Computed values

VPt2Al (Fm-3m) by BLYP -> magnetic moment 0.50 μ_B/atom
rock salt silver monobromide by DFT-r2SCAN -> mean electronic dielectric constant ε∞ 5.226, isotropically averaged refractive index n(λ → ∞) 2.286, linear birefringence (e-ray index minus o-ray index) 0.000; vs experiment: electronic permittivity 4.62 (298 K), refractive index 2.23 (at 670 nm)